Simulation summary

[HSE06] ferroelectric orthorhombic HfO2, Ta at the Hf position adjacent to Sr at the Hf position (TaHf–SrHf), lowest-energy configuration for each charge state (remark: not checked against measurements): lowest principal value of the elastic dipole (positive if it expands the crystal) (charge -1, Fermi level at the valence band top) = 11.7 eV, middle principal value of the elastic dipole (positive if it expands the crystal) (charge -1, Fermi level at the valence band top) = 13.2 eV, highest principal value of the elastic dipole (positive if it expands the crystal) (charge -1, Fermi level at the valence band top) = 21.4 eV
[RPBE//r²SCAN+rVV10] α-quartz SiO2(10-10) with 7.6 vicinal silanols per nm², reaction O-H* + Si2Cl6 → O-Si(SiCl3)Cl2* + HCl (first ligand exchange; SiCl3 = trichlorosilyl), 1.31 nm² cell (remark: not checked against measurements): adsorption energy before reaction (negative if bound) = 0.54 eV, reaction energy (from the separated reactants to the separated products) = 0.75 eV, reaction energy (from the separated reactants to the separated products, at the best site found) = 0.66 eV, reaction energy (from the separated reactants to the adsorbed products, before desorption) = 1.26 eV, desorption energy of the gaseous product = -0.51 eV